{"formula": "amorphous SrTiO3", "case": "reaction Sr-O + NH3 → Sr-NH2 + H-O of one molecule with one Sr-O bond, mean over 3 typical bonds", "xc": "rev-vdW-DF2 on r2SCAN+rVV10 geometries", "remark": "the same calculation in r2SCAN+rVV10 missed its lab check on reaction energies; a learned potential made the glass; the search is unsure in glasses with a metal; at some sites the attacked bond doesn't fully break", "reaction energy (from the free gas and the empty glass, negative if favourable) [eV]": 1.37}
{"formula": "the reaction cyclo[CH(SiI)CHCHCHCH]* → cyclo[CH(Si)CHCHCHCH]* + I* on Si-terminated HfSi(210) (axes b < c < a)", "xc": "r2SCAN+rVV10//rev-vdW-DF2", "remark": "not checked against measurements", "reaction energy (each species adsorbed separately) [eV]": 0.27}
{"formula": "(110)-oriented rutile TiO₂ with a bare surface", "case": "etch step *OH + *OH → *O + H2O(g) (H2O forming from OH and a neighbouring OH; once the site has reacted with 2 HCl), 1.15 nm² cell", "xc": "RPBE//r2SCAN+rVV10", "remark": "not checked against measurements; sensitive to the slab's thickness; the initial surface may have a lower form", "reaction energy (to the separated products) [eV]": 1.02, "reaction energy (to the adsorbed products, before desorption) [eV]": 0.27}
{"formula": "amorphous SiO2 with 4.1 OH per nm²", "case": "reaction O-H* + O-In(OH)2* → (O)2In(OH)* + H2O (condensation; following O-H* + InMe3 → O-InMe2* + CH4 and then O-InMe2* + H2O → O-InMe(OH)* + CH4 and then O-InMe(OH)* + H2O → O-In(OH)2* + CH4; the grafted In is bonded to one O and one OH of the surface), 1.45 nm² cell", "xc": "HSE06-D3(BJ)//r2SCAN+rVV10 with a CCSD(T) cluster correction", "remark": "not checked against measurements; one patch of a glass that a learned potential made", "reaction energy (to the separated products) [eV]": 0.95, "reaction energy (to the adsorbed products, before desorption) [eV]": 0.08, "desorption energy of the gaseous product [eV]": 0.87}